First-principles data

C8H6Br2Cu2N4 (space group #14) was studied in r2SCAN+rVV10, where its B/G equals 3.09, its longitudinal speed of sound equals 3.27 km s⁻¹, its S-wave velocity VS equals 1.55 km s⁻¹, its mean acoustic wave velocity equals 1.75 km s⁻¹, its ΘD equals 226 K and its theoretical minimum κL equals 0.67 W/m·K. Within r2SCAN, Mg2CrRh9 (space group #123) is found to have a Cr quadrupolar coupling constant CQ (absolute value) of 2.73 MHz and a position of the highest-frequency peak in the chromium NQR spectrum of 1.37 MHz. Ag3HfBr2F6 (space group #12) was studied in r2SCAN, where its N_4d(EF) of Ag in states/(eV·Ag atom) equals 0.67, its N_5d(EF) of Hf in states/(eV·Hf atom) equals 0.018, its N_4p(EF) of Br in states/(eV·Br atom) equals 0.85 and its N_2p(EF) of F in states/(eV·F atom) equals 0.055. Within r2SCAN+rVV10 shifted to the HSE06 gap, C22H16Cl2CuN8O8 (space group #2) is found to have a real part of the refractive index at 589 nm with the electric field 42° off the b axis of 1.53, a principal index of refraction at λ = 589 nm with vibration direction 39° from c of 1.95 and a n (λ = 589 nm, E nearly ⊥ bc) of 2.09. Within r2SCAN, Y3Al3Si (space group #44) is found to have a mean Bader charge on yttrium atoms of 1.51 e, a mean Bader charge on aluminum atoms of -0.64 e and a mean Bader charge on silicon atoms of -2.61 e. Within r2SCAN with spin–orbit coupling, Na2LiAsSe4 (space group #82) is found to have a valence-band split-off energy of 0.22 eV, a spin splitting of the valence band of 0.00 meV, a k-linear spin-splitting coefficient of the valence band of 0.07 eV Å and a spin splitting of the conduction band of 0.00 meV. Within r2SCAN, LaZrFe2Ge2C (space group #8) is found to have a largest spin magnetic moment in an atom-centered sphere of 2.43 μB. BaSrAg2P2 (space group #164) was studied in r2SCAN+rVV10 shifted to the HSE06 gap, where its theoretical blueshift of the absorption onset from the bandgap equals 0.39 eV, its E_onset (direct absorption, α = 10/μm) equals 2.11 eV, its direct optical absorption coefficient α at λ = 589 nm equals 9.6 per μm and its maximum theoretical PV efficiency for a 0.5-micrometer-thick absorber (direct absorption only) equals 17.0 %. Sr2Mg3AgSn4 (space group #115) was studied in r2SCAN, where its Ag 4d electron count per atom (filled states) equals 9.8, its silver 4d band centre (filled states only, Fermi level at zero) equals -4.65 eV, its Sn 5s electron count per atom (filled states) equals 1.7, its tin 5s band centre (filled states only, Fermi level at zero) equals -7.18 eV, its Sn 5p electron count per atom (filled states) equals 3.8 and its tin 5p band centre (filled states only, Fermi level at zero) equals -2.08 eV. BaCaZn2Ge2 (space group #164) was studied in r2SCAN, where its Ge 4p electron count per atom (filled states) equals 4.3 and its germanium 4p band centre (filled states only, Fermi level at zero) equals -2.15 eV. NaMg2VF8 (space group Cmmm) was studied in r2SCAN+U, where its net magnetic moment μ equals 0.17 μB/atom. Ni4RhZn5 (space group #123) was studied in r2SCAN, where its average atomic basin volume of nickel from Bader analysis equals 12.1 Å3, its average atomic basin volume of rhodium from Bader analysis equals 15.9 Å3 and its average atomic basin volume of zinc from Bader analysis equals 11.0 Å3.